First-principles data

GaGe2SbTe5 in #156 | LDA (remark: doubtful: it includes the strain energy of another functional's geometry) | E_f: -0.11 eV/atom
TiNb3Al2C2 in #156 | r²SCAN | calculated band gap: 0.00 eV
GeBi2Te4, sheet, under an in-plane biaxial strain of +6% | PET-OMAD-S (machine-learned potential) | energy difference ΔE with respect to the unstrained lattice: 34.10 meV/atom | average in-plane stress σ2D (+ tensile, − compressive): 3.656 N/m
ordered Sn0.5Ge0.5 in #119 | GGA-PBEsol (remark: doubtful: it includes the strain energy of another functional's geometry) | E_f: 0.11 eV/atom
Fe2PCl in #99, under uniaxial strain of -1% in the [110] direction | LDA | electronic density of states near the Fermi level (within about 0.2 eV): 0.709 states/eV per atom | Fermi-surface average of vF: 2.349 10⁵ m/s | degree of spin polarisation around EF: -27.22 % | highest spin magnetic moment among all atomic sites: 2.009 Bohr magnetons
ordered SbCl1.5Br1.5 in #6 | HSE03 | calculated band gap: 3.48 eV
In4Se3S in P3m1 | PET-OMAD-S+D3(BJ) (machine-learned potential) | E_f: -0.46 eV/atom
ordered Zn0.5Mg0.5Se0.5Te0.5 in #156 | GLLB-SC | orientationally averaged effective hole mass (harmonic average): 0.451 m_e
ordered InSe0.5S0.5 in #187, under biaxial strain of +1.6% in the (0001) plane | PBE+D3(BJ) | energy difference ΔE with respect to the unstrained lattice: 3.004 meV/atom | average in-plane normal stress (+ tensile, − compressive): 1.244 GPa
ordered AlP0.8As0.2 in #160 | GFN1-xTB (tight binding) | G_VRH: 35.92 GPa | polycrystalline Young's modulus (Hill): 91.82 GPa | elastic tensor component C11: 124.7 GPa | elastic tensor component C12: 45.17 GPa | elastic tensor component C13: 36.97 GPa | elastic tensor component C33: 133.3 GPa
TiWO5 in #107, lattice parameters set to HfWO5 values | r2SCAN+rVV10 (remark: doubtful) | conduction-band effective mass: 0.44 m_e
PbZnSiS4 in R3m | LDA | E_f: -0.50 eV/atom